First-principles data

[HSE06] (110)-oriented monoclinic Ba2Ti3Se8 surface (space group C2/m), 6.6 Å thick film: calculated minimum direct band gap = 1.455 eV
[r2SCAN] BaCaAu2As2 (space group P-3m1), (11-20) surface, 8.9 Å film (remark: doubtful: the gap is so narrow that the bands may be crossed or inverted): calculated minimum direct band gap = 0.021 eV